Simulation summary

Compound; Space group; Functional; Result
orthorhombic La5P4Te; #71; r2SCAN+rVV10; "shortest La–P distance 2.93 Å; shortest La–Te distance 3.08 Å"
triclinic C9H11Cl3N2O3; #2; r2SCAN+rVV10; "shortest H–O distance 1.01 Å; shortest H–N distance 1.02 Å; shortest C–H distance 1.09 Å; shortest C–N distance 1.16 Å; shortest C–O distance 1.24 Å; dNN(C–C) 1.40 Å"
monoclinic FeRh2Se4; #12; DFT (r2SCAN); "shortest Rh–Se distance 2.47 Å; shortest Fe–Se distance 2.56 Å"
hexagonal Ta4C2SbP; #187; DFT (r2SCAN); "shortest Ta–C distance 2.19 Å; shortest Ta–P distance 2.57 Å; shortest Ta–Sb distance 2.90 Å"
rhombohedral Sc4IrCu2Al; #166; DFT (r2SCAN); "shortest Sc–Ir distance 2.70 Å; shortest Sc–Cu distance 2.73 Å; shortest Sc–Al distance 2.88 Å"
VRh2Pt; Ama2; DFT (r2SCAN); "shortest V–Rh distance 2.65 Å; shortest V–Pt distance 2.67 Å"
rhombohedral Y2SnAt2; #166; r2SCAN+rVV10; "shortest Y–Sn distance 3.04 Å; shortest Y–At distance 3.26 Å"
Sc4GaC2As; P-6m2; DFT (r2SCAN); "shortest Sc–C distance 2.28 Å; shortest Sc–As distance 2.85 Å; shortest Sc–Ga distance 3.07 Å"
SrAuIn; P-62m; DFT (r2SCAN); "shortest Au–In distance 2.91 Å; shortest Sr–Au distance 3.24 Å"
monoclinic C16H19OP; #4; r2SCAN+rVV10; "shortest C–H distance 1.08 Å; dNN(C–C) 1.39 Å; shortest P–O distance 1.50 Å"
NaAu3TiSe4; P-43m; r2SCAN+rVV10; "shortest Ti–Se distance 2.46 Å; shortest Au–Se distance 2.59 Å; shortest Na–Se distance 2.84 Å"
orthorhombic RbKPtSe2; #44; r2SCAN+rVV10; "shortest Pt–Se distance 2.49 Å; shortest K–Se distance 3.37 Å; shortest Rb–Se distance 3.41 Å"
monoclinic Cs3CeTh2Se6; #12; r2SCAN+rVV10; "shortest Th–Se distance 2.96 Å; shortest Ce–Se distance 3.02 Å; shortest Cs–Se distance 3.53 Å"
orthorhombic Y2ScRh3; #65; DFT (r2SCAN); "shortest Sc–Rh distance 2.81 Å; shortest Y–Rh distance 2.88 Å"
monoclinic Tl2UO2(TeO3)2; #14; r2SCAN+rVV10; "shortest Te–O distance 1.85 Å; shortest U–O distance 1.85 Å; shortest Tl–O distance 2.42 Å"
tetragonal CaAg8Zn4; #139; DFT (r2SCAN); "dNN(Zn–Zn) 2.60 Å; shortest Ag–Zn distance 2.69 Å; dNN(Ag–Ag) 2.82 Å; shortest Ca–Ag distance 3.25 Å"